Simulation summary

| Formula | Space group | Case | Functional | Remark | Result |
|---|---|---|---|---|---|
| 3C-silicon carbide | #216 | vanadium substitutional on C, Q = +1 e, N<sub>unpaired</sub> = 2, V shifted off the lattice site (quasi-interstitial with adjacent vacancy), free-carrier scattering omitted, N<sub>defect</sub> = 1 x 10^20 cm^-3 | PBEsol (partly with r2SCAN force constants) + T-matrix and Boltzmann transport | the same calculation in r2SCAN missed its lab check on dopants that give free carriers; the defect's scattering is probably a little low; leaves out scattering by the defect's spin or reorientation; sensitive to a small gap between the defect's levels | mean phonon-defect scattering rate from the force-constant change alone (2 THz) 1.3 ns⁻¹; mean phonon-defect scattering rate from the force-constant change alone (3 THz) 16 ns⁻¹; mean phonon-defect scattering rate from the force-constant change alone (4 THz) 240 ns⁻¹; mean phonon-defect scattering rate from the force-constant change alone (6 THz) 160 ns⁻¹; mean phonon-defect scattering rate from the force-constant change alone (8 THz) 190 ns⁻¹; mean phonon-defect scattering rate from the force-constant change alone (12 THz) 190 ns⁻¹ |
| ZnInGaO<sub>4</sub> (indium gallium zinc oxide) | #160 | As substitutional on In, modeled as ordered, uncharged defects at 1E20/cm³ | r2SCAN + T-matrix and Boltzmann transport | this method missed its lab check; the real, disordered material conducts heat much less well | mean phonon-defect scattering rate from the force-constant change alone (0.5 THz) 0.013 ns⁻¹ |
| InAs (indium arsenide) | - | Bi substitutional on As, charge state 0, 1×10²⁰ defects per cm³ | HSE06 (partly with r2SCAN force constants) + T-matrix and Boltzmann transport | the same calculation in r2SCAN missed its lab check | mean phonon-defect scattering rate from the force-constant change alone (0.5 THz) 0.014 ns⁻¹; mean phonon-defect scattering rate from the force-constant change alone (1 THz) 0.51 ns⁻¹; mean phonon-defect scattering rate from the force-constant change alone (1.5 THz) 33 ns⁻¹; mean phonon-defect scattering rate from the force-constant change alone (2 THz) 21 ns⁻¹ |
| diamond cubic Si | Fd-3m | Br on Si's site, charge +2, 1 unpaired electron, no free-carrier scattering, 1e20 defects/cm³ | PBEsol (partly with r2SCAN force constants) + T-matrix and Boltzmann transport | the same calculation in r2SCAN missed its lab check on dopants that give free carriers; leaves out scattering by the defect's spin or reorientation; from a small supercell, whose images affect the defect strongly | mean phonon-defect scattering rate from the force-constant change alone (1 THz) 0.55 ns⁻¹; mean phonon-defect scattering rate from the force-constant change alone (1.5 THz) 3.0 ns⁻¹; mean phonon-defect scattering rate from the force-constant change alone (2 THz) 12 ns⁻¹; mean phonon-defect scattering rate from the force-constant change alone (3 THz) 200 ns⁻¹; mean phonon-defect scattering rate from the force-constant change alone (4 THz) 160 ns⁻¹; mean phonon-defect scattering rate from the force-constant change alone (6 THz) 96 ns⁻¹ |
| monoclinic hafnium oxide | - | Se substitutional on O, O site with CN = 3, charge 0, relaxed off-site Se, defect conc. 1E20/cm³ | HSE06 (partly with r2SCAN force constants) + T-matrix and Boltzmann transport | the same calculation in r2SCAN missed its lab check; the host's anharmonic force constants fit less well than usual | mean phonon-defect scattering rate from the force-constant change alone (1.5 THz) 3.8 ns⁻¹; mean phonon-defect scattering rate from the force-constant change alone (2 THz) 17 ns⁻¹; mean phonon-defect scattering rate from the force-constant change alone (3 THz) 69 ns⁻¹; mean phonon-defect scattering rate from the force-constant change alone (4 THz) 78 ns⁻¹; mean phonon-defect scattering rate from the force-constant change alone (6 THz) 130 ns⁻¹; mean phonon-defect scattering rate from the force-constant change alone (8 THz) 130 ns⁻¹ |
| bixbyite In2O3 | Ia-3 | B on In's site, C2-symmetric In site, charge +3, 1 unpaired electron, B relaxed off the site, no free-carrier scattering, 1e20 defects/cm³ | PBEsol (partly with r2SCAN force constants) + T-matrix and Boltzmann transport | the same calculation in r2SCAN missed its lab check on dopants that give free carriers; the defect's scattering is probably a little low; leaves out scattering by the defect's spin or reorientation; rough, as an atom is too loosely held to be harmonic | mean phonon-defect scattering rate from the force-constant change alone (0.5 THz) 0.24 ns⁻¹; mean phonon-defect scattering rate from the force-constant change alone (1 THz) 4.3 ns⁻¹; mean phonon-defect scattering rate from the force-constant change alone (1.5 THz) 42 ns⁻¹; mean phonon-defect scattering rate from the force-constant change alone (2 THz) 110 ns⁻¹; mean phonon-defect scattering rate from the force-constant change alone (3 THz) 160 ns⁻¹; mean phonon-defect scattering rate from the force-constant change alone (4 THz) 140 ns⁻¹ |
| β-Si3N4 | P63/m | interstitial C, charge -2, no free-carrier scattering, 1e20 defects/cm³ | HSE06 (partly with r2SCAN force constants) + T-matrix and Boltzmann transport | the same calculation in r2SCAN missed its lab check on dopants that give free carriers; the defect's scattering is probably a little low; this method makes the pure crystal's conductivity far too high | mean phonon-defect scattering rate from the force-constant change alone (2 THz) 1.7 ns⁻¹; mean phonon-defect scattering rate from the force-constant change alone (3 THz) 20 ns⁻¹; mean phonon-defect scattering rate from the force-constant change alone (4 THz) 35 ns⁻¹; mean phonon-defect scattering rate from the force-constant change alone (6 THz) 110 ns⁻¹; mean phonon-defect scattering rate from the force-constant change alone (8 THz) 130 ns⁻¹; mean phonon-defect scattering rate from the force-constant change alone (12 THz) 140 ns⁻¹ |
| C | Fd-3m | Mo on C's site, charge +2, Mo relaxed off the site, no free-carrier scattering, 1e20 defects/cm³ | HSE06 (partly with r2SCAN force constants) + T-matrix and Boltzmann transport | the same calculation in r2SCAN missed its lab check on dopants that give free carriers; from a small supercell, whose images affect the defect strongly | mean phonon-defect scattering rate from the force-constant change alone (4 THz) 0.42 ns⁻¹; mean phonon-defect scattering rate from the force-constant change alone (6 THz) 2.2 ns⁻¹; mean phonon-defect scattering rate from the force-constant change alone (8 THz) 7.9 ns⁻¹; mean phonon-defect scattering rate from the force-constant change alone (12 THz) 78 ns⁻¹; mean phonon-defect scattering rate from the force-constant change alone (16 THz) 180 ns⁻¹; mean phonon-defect scattering rate from the force-constant change alone (24 THz) 160 ns⁻¹ |
| ZnO (zinc oxide) | - | Pt substitutional on Zn, q = -1, spin 1/2, with off-center relaxation of Pt, defects at 1×10²⁶ m⁻³, phonon-electron scattering omitted | PBEsol (partly with r2SCAN force constants) + T-matrix and Boltzmann transport | the same calculation in r2SCAN missed its lab check on dopants that give free carriers; the defect's scattering is probably a little low; leaves out scattering by the defect's spin or reorientation; the longest shear waves are probably too slow | mean phonon-defect scattering rate from the force-constant change alone (0.5 THz) 0.23 ns⁻¹; mean phonon-defect scattering rate from the force-constant change alone (1 THz) 8.8 ns⁻¹ |
| zincblende GeSi | - | W substitutional on Ge, ordered model, q = -2, n<sub>def</sub> = 1×10²⁰ cm⁻³, without phonon-carrier scattering | HSE06 (partly with r2SCAN force constants) + T-matrix and Boltzmann transport | the same calculation in r2SCAN missed its lab check on dopants that give free carriers; from a small supercell, whose images affect the defect strongly; the real, disordered material conducts heat much less well | mean phonon-defect scattering rate from the force-constant change alone (0.5 THz) 0.019 ns⁻¹; mean phonon-defect scattering rate from the force-constant change alone (1 THz) 0.30 ns⁻¹; mean phonon-defect scattering rate from the force-constant change alone (1.5 THz) 1.6 ns⁻¹; mean phonon-defect scattering rate from the force-constant change alone (2 THz) 6.9 ns⁻¹; mean phonon-defect scattering rate from the force-constant change alone (3 THz) 85 ns⁻¹; mean phonon-defect scattering rate from the force-constant change alone (4 THz) 45 ns⁻¹ |
| AlSb (aluminum antimonide) | - | Fe interstitial, neutral defect with 2 unpaired electrons, concentration 1 × 10²⁰ cm⁻³ | r2SCAN + T-matrix and Boltzmann transport | this method missed its lab check; leaves out scattering by the defect's spin or reorientation | mean phonon-defect scattering rate from the force-constant change alone (0.5 THz) 0.018 ns⁻¹; mean phonon-defect scattering rate from the force-constant change alone (1 THz) 0.40 ns⁻¹; mean phonon-defect scattering rate from the force-constant change alone (1.5 THz) 7.2 ns⁻¹; mean phonon-defect scattering rate from the force-constant change alone (2 THz) 28 ns⁻¹; mean phonon-defect scattering rate from the force-constant change alone (3 THz) 25 ns⁻¹ |
| alpha-Ga2O3 | R-3c | As on O's site, charge +5, As relaxed off the site, like an interstitial beside a vacancy, no free-carrier scattering, 1e20 defects/cm³ | HSE06 (partly with r2SCAN force constants) + T-matrix and Boltzmann transport | the same calculation in r2SCAN missed its lab check on dopants that give free carriers; the defect's scattering is probably a little low; rough, as a distortion around the defect is nearly unstable | mean phonon-defect scattering rate from the force-constant change alone (1.5 THz) 150 ns⁻¹; mean phonon-defect scattering rate from the force-constant change alone (2 THz) 200 ns⁻¹; mean phonon-defect scattering rate from the force-constant change alone (3 THz) 350 ns⁻¹; mean phonon-defect scattering rate from the force-constant change alone (4 THz) 260 ns⁻¹; mean phonon-defect scattering rate from the force-constant change alone (6 THz) 270 ns⁻¹; mean phonon-defect scattering rate from the force-constant change alone (8 THz) 280 ns⁻¹ |